amorphous InGaZnO4, In atom (with a share of the trapped electrons; neighbours O at 2.15, 2.15, 2.22, 2.23 and 2.50 Å; nearest metal In at 2.98 Å; 2.0 Å from the defect) at an O vacancy holding one H (charge -1; as H on metal; the missing O was bonded to 2 Ga and 1 Zn; nearest metals In at 2.0 Å, In at 2.1 Å, In at 2.4 Å, Ga at 2.8 Å and Ga at 3.5 Å) / HSE06 on r²SCAN geometries (remark: such values missed their lab check, which had only other elements; a learned potential made the glass; it may ionize in a larger cell; metals trap two of the electrons, and in HSE06 such forms are almost never as stable as charge +1) / C_Q (e²qQ/h) of ¹¹⁵In: 170 MHz / asymmetry parameter η of the electric field gradient tensor: 0.70